DFT results

V5Pb (Cmmm) was studied in HSE12s (remark: without LO-TO splitting), where its highest zone-center phonon frequency equals 339 cm⁻¹.
Within EAM (force field), Fe2NiPt5 (I4/mmm) (biaxially strained by -1.2% in the (001) plane) (remark: without LO-TO splitting) is found to have a highest zone-center phonon frequency of 221 cm⁻¹.
AuHfPt2 (I4/mmm) (biaxially strained by -1% in the (001) plane) was studied in PET-MAD-S 1.6 (machine-learned potential) (remark: without LO-TO splitting), where its highest zone-center phonon frequency equals 144 cm⁻¹.
CuHg2AlSe4 (I-42m) was studied in PET-OMat-S (machine-learned potential) (remark: without LO-TO splitting), where its highest zone-center phonon frequency equals 319 cm⁻¹.
CsF4O2OsRb (Cm) (biaxially strained by -3% in the (001) plane) was studied in PBEsol (remark: without LO-TO splitting), where its highest zone-center phonon frequency equals 933 cm⁻¹.
Within r2SCAN, GeRu (P6/mmm) (remark: without LO-TO splitting) is found to have a highest zone-center phonon frequency of 305 cm⁻¹.
Within GFN1-xTB (tight binding), NTi3 (R-3c) (remark: without LO-TO splitting) is found to have a highest zone-center phonon frequency of 335 cm⁻¹.
delta-Al3Pd2 was studied in PET-OMat-S (machine-learned potential) (remark: without LO-TO splitting), where its highest zone-center phonon frequency equals 325 cm⁻¹.
Within PBEsol, In2S (indium(I) sulfide) (Cmcm) (remark: without LO-TO splitting) is found to have a highest zone-center phonon frequency of 160 cm⁻¹.
Within PBEsol, Nb5Pt (Cmmm) (remark: without LO-TO splitting) is found to have a highest zone-center phonon frequency of 245 cm⁻¹.
Within PBEsol, ordered Mg0.2Hg0.4Zn0.4O (R3m) (remark: without LO-TO splitting) is found to have a highest zone-center phonon frequency of 592 cm⁻¹.
Within r2SCAN, ordered Ga0.25Al0.75N (R-3m) (-1.5% uniaxial deformation along [1-100]) (remark: without LO-TO splitting) is found to have a highest zone-center phonon frequency of 848 cm⁻¹.